Computed values

With r2SCAN+rVV10, we obtain for Bi2SeSI2 [Pm] an atomic volume of 35.3 Å³ per atom. With r2SCAN+rVV10, we obtain for monoclinic ZrTi2Te4 [C2/m] a magnetic moment per atom of 0.23 μ_B/atom. With r²SCAN, we obtain for orthorhombic MoCr2Si [Ama2] a maximum sphere-projected spin moment of 1.83 Bohr magnetons. With r2SCAN+U, we obtain for K4ScPu3O12 [I4/m] a main component Vzz of the EFG tensor at K of 0.42 ×10²¹ V/m², a η of the EFG at K of 0.53, a magnitude of the K quadrupole coupling constant of 0.615 MHz, a highest K NQR frequency of 0.322 MHz, a main component Vzz of the EFG tensor at Sc of -2.90 ×10²¹ V/m² and a η of the EFG at Sc of 0.20. With r2SCAN+rVV10, we obtain for trigonal InGaTe [P3m1] an atomic volume of 26.8 Å³ per atom. Calculations on monoclinic Ca2PdGa [P21/m] with r²SCAN yield a main component Vzz of the EFG tensor at Pd of -6.64 ×10²¹ V/m², a η of the EFG at Pd of 0.34, a magnitude of the Pd quadrupole coupling constant of 106 MHz, a highest Pd NQR frequency of 31.1 MHz, a main component Vzz of the EFG tensor at Ga of 3.41 ×10²¹ V/m² and a η of the EFG at Ga of 0.13. Calculations on rhombohedral Rb2CrMoN4 [R3] with r²SCAN yield a computed Eg of 0.12 eV. With r2SCAN+rVV10, we obtain for tetragonal La2CoGaSb [P4/mmm] a mean Bader basin volume V_Bader of La of 23.3 Å³, a mean Bader basin volume V_Bader of Co of 16.7 Å³, a mean Bader basin volume V_Bader of Ga of 21.4 Å³ and a mean Bader basin volume V_Bader of Sb of 41.2 Å³. Calculations on orthorhombic Zr13Bi3 [Amm2] with r²SCAN yield a DOS(EF) of 0.99 per eV per atom. With r2SCAN+rVV10, we obtain for rhombohedral Y2PbAt2 [R-3m] a distance to the convex hull of 0.0 meV per atom, a density of 7.25 g/cm^3, a ΔHf (incl. SOC) of -1.042 eV atom⁻¹ and an electronic density of states N(EF) with SO coupling of 0.13 per eV per atom. With r²SCAN, we obtain for hexagonal Ti3Mn3SiAs2 [P-62m] a reflectivity at 450 nm of 46 %, a reflectivity at 550 nm of 52 %, a reflectivity at 633 nm of 58 % and a reflectivity at 650 nm of 57 %. With r²SCAN, we obtain for pyrite-type NiS2 [Pa-3] a magnetic moment per atom of 0.00 μ_B/atom. Calculations on rhombohedral Ni3Ga2S2 [R-3m] with r²SCAN yield a single-crystal elastic constant C11 of 148 GPa, a single-crystal elastic constant C12 of 68.5 GPa, a single-crystal elastic constant C13 of 64.2 GPa, a single-crystal elastic constant C33 of 162 GPa, a single-crystal elastic constant C44 of 52.1 GPa and a single-crystal elastic constant C14 of -21.4 GPa. With r²SCAN, we obtain for monoclinic W7Mo5 [C2/m] a single-crystal elastic constant C44 of 132 GPa, a single-crystal elastic constant C55 of 173 GPa, a single-crystal elastic constant C66 of 130 GPa, a single-crystal elastic constant C15 of -0.4 GPa, a single-crystal elastic constant C25 of 0.8 GPa and a single-crystal elastic constant C35 of -0.1 GPa. With r²SCAN, we obtain for rhombohedral BaAu5In [R-3m] an ε2^inter(3 eV) of 9.4 and an ε2^inter(5 eV) of 4.4. With r2SCAN+U, we obtain for tetragonal K2CoSnO4 [I-4] a formation energy from the elements of -1.67 eV atom⁻¹.